- ordered ZrSb₀.₅As₀.₂₅P₀.₂₅ (space group P3̄m1, no. 164), (112̄0) slab, 3.8 Å thick layer: vdW-DF-C09 calculated energy gap 0.00 eV
- PtCoZr₄ (space group P4/mcc, no. 124), (101) slab, 8.3 Å thick layer: hybrid DFT (HSE06) (remark: doubtful: it includes the strain energy of another functional's geometry) surface energy σ 1.81 J m-2
- Ag3Al (space group R-3m), (11-20) surface, 5.8 Å film: SG4 calculated energy gap 0.00 eV
- ordered Si₀.₅Sn₀.₅ (space group Pnnm, no. 58): hybrid DFT (HSE06) ΔEf 0.12 eV/atom
- ZrHf₂S₄Se₂, neutral missing Hf atom (VHf) (site 2 of 2) in a sheet, 36-atom supercell: N12-SX (remark: doubtful) ionisation energy 6.73 eV
- Ni₃Fr₂S₄ (space group Fmmm, no. 69), (110) slab, 5.1 Å thick layer: DFT (r2SCAN) maximum local spin moment 0.812 μ_B
- B2 PdMn, Fe on the Mn site (FeMn), 1/16 substitution: hybrid DFT (HSE06) density of states N(E) averaged over approximately EF ± 0.4 eV 0.411 states/eV per atom, spin polarization near the Fermi level 9.08 %, maximum local spin moment 4.542 μ_B
- Re₃Ta₃S₁₁Cl (space group P1, no. 1), short dopant–dopant distance: HSE06+D3(BJ) (remark: doubtful: the average over energy may be far from the value at the Fermi level itself, and can even change the other way) density of states N(E) averaged over approximately EF ± 0.4 eV 0.106 states/eV per atom
- EuIn2Ir4Ge4 (space group I-42m), (100) surface, 10.4 Å film: hybrid DFT (HSE06) (remark: doubtful: it includes the strain energy of another functional's geometry) surface energy σ 2.05 J m-2
- CaP2N4 (space group Cc), Mo substituting for P (site 2 of 2), 1 in 8: r2SCAN+D3(BJ) total magnetization of the cell 1 μ_B
- SnCuCa (space group P4/nmm, no. 129): hybrid DFT (HSE06) density of states N(E) averaged over approximately EF ± 0.2 eV 0.394 states/eV per atom
- Ag₃RhCa₄ (space group R3̄m, no. 166): r2SCAN+D3(BJ)-ATM density of states N(E) averaged over approximately EF ± 0.4 eV 0.482 states/eV per atom
- CuSrGe (space group I4₁md, no. 109), (100) slab, 8.6 Å thick layer: DFT (r2SCAN) average nearest-neighbor distance 2.641 Å, geometric slab thickness excluding atomic radii 6.651 Å, smallest interatomic separation 2.317 Å
- TiRuP (space group P-62m), (10-10) surface, 21.5 Å film: r2SCAN+SOC electron work function 3.88 eV
- In₄Cu₅Ni₃ (space group P3̄m1, no. 164), (101̄0) slab, 3.7 Å thick layer: vdW-DF3-opt2 calculated energy gap 0.00 eV
- GeAs2 (space group C2/m): PET-OMat-S (machine-learned potential) mean atomic volume 20.1 Å^3/atom
- Sn₃F₈ (space group P2₁/c, no. 14), As on the Sn site (AsSn) (6-fold site), 1/12 substitution: DFT (LDA) (remark: doubtful: differences from other cells or methods may come from unequal k-meshes, smearings or other settings) maximum local spin moment 0.286 μ_B
- famatinite-type Cu₃AsSe₄, Ge on the Cu site (GeCu) (site 2 of 2), 1/12 substitution: DFT (r2SCAN) density of states N(E) averaged over approximately EF ± 0.4 eV 0.403 states/eV per atom
- CsTlTe (space group P3m1), (11-20) surface, 7.5 Å film: DFT-PBEsol electron affinity χ 2.45 eV
- Fe₇Si (space group I4/mmm, no. 139), (100) slab, 5.9 Å thick layer: DFT-PBEsol surface energy σ 2.75 J m-2
- MgSc2Zn (space group P4/mmm): DFT-PBEsol ΔEf -0.20 eV/atom
- CoAuNa₂O₄ (space group Amm2, no. 38): DFT-PBEsol (remark: not the ground state; doubtful: the gap is so narrow that the bands may be crossed or inverted) calculated energy gap 0.12 eV
- Au2ZnAl2 (space group Pmmn), (100) surface, 10.7 Å film: DFT-PBEsol electron work function 4.70 eV
- HfBaS₃ (space group Cmmm, no. 65): rMS-RPBEl calculated widest DOS gap near the Fermi level EF 1.060 eV, calculated E_LUMO − E_HOMO 1.060 eV
- Ti₃Sc (space group Pmmn, no. 59), (001) slab, 5.2 Å thick layer: DFT (LDA) (remark: doubtful: it includes the strain energy of another functional's geometry) surface energy σ 1.78 J m-2
- ZnSrCl₄ (space group I4₁/a, no. 88), (001) slab, 7.1 Å thick layer: hybrid DFT (HSE06) calculated smallest valence-to-conduction band gap at the same k-point 5.954 eV
- FeSi (space group Pm3̄m, no. 221), Pt on the Fe site (PtFe), 1/16 substitution: SevenNet-0 (machine-learned potential) substitutional energy 0.68 eV
- AgAu₂Mg₂ (space group P4/mbm, no. 127): SevenNet-0 (machine-learned potential) c44 24.48 GPa, Poisson's ratio (Voigt–Reuss–Hill average) 0.391, longitudinal sound velocity vl (polycrystalline) 3.140 km/s, aggregate shear-wave velocity VS 1.328 km/s, Debye temperature ΘD from the average sound velocity 167.1 K
- Pb₄MgS₂Se₃ (space group R3m, no. 160): DFT (LDA) (remark: doubtful: it includes the strain energy of another functional's geometry) ΔEf -0.70 eV/atom
- SrMgH4 (space group Cmc21), (010) surface, 19.9 Å film: DFT (r2SCAN) surface energy σ 0.39 J m-2
- Al₂In₃Ti₃, thin (101̄0)-oriented layer, ~13 Å thick, indexed on the ordered crystal's axes: DFT (r2SCAN) calculated energy gap 0.00 eV
- SnYLa₂ (space group P4/mmm, no. 123), neutral missing Y atom (VY), 32-atom supercell: hybrid DFT (HSE06) density of states N(E) averaged over approximately EF ± 0.4 eV 1.000 states/eV per atom